DFT results

Compound	Case	Theory	Remark	Result
Si(110) slab with every first-layer Si singly terminated by H	surface Si atom (bonded to 3 Si, and to Hf of the adsorbate; 0.1 Å above the adsorbate-free surface's top heavy atom) beside the adsorbed product of the step Si-H* + HfCl4 → Si-HfCl3* + HCl, surface coverage 0.80 nm⁻²	r2SCAN+rVV10	the product may have lower forms	shortest Si-Si bond distance 2.36 Å; d_max(Si–Si) 2.37 Å; surface–adsorbate Si–Hf bond length 2.67 Å
pristine C54 TiSi2(001)	surface Si atom (bonded to 2 Si and 4 Ti, and to O and Mo of the adsorbate; 0.2 Å below the adsorbate-free surface's top heavy atom) beside reacted MoO2Cl2 (split into ClMoO2 (on Si and Ti) and Cl (on Ti)), surface coverage 0.64 nm⁻²	r2SCAN+rVV10	the thin slab distorts; the surface is metastable, as it has a lower form; other products may be lower	shortest Si-Si bond distance 2.42 Å; d_max(Si–Si) 2.56 Å; minimum Si–Ti bond length 2.52 Å; distance from Si to its farthest bonded Ti neighbor 3.08 Å; surface–adsorbate Si–O bond length 1.85 Å; surface–adsorbate Si–Mo bond length 2.34 Å